Computed values

r2SCAN+rVV10 predicts that MgCp2 adsorbed on bare anatase TiO2(101) (coverage 0.86 per nm², intact) (remark: partly dissociated, with a bond stretched by over 18%) has a largest Mg-C bond length change, adsorbed minus free molecule of 1.642 angstrom and a largest change in C-C bond length on adsorption of -0.038 angstrom.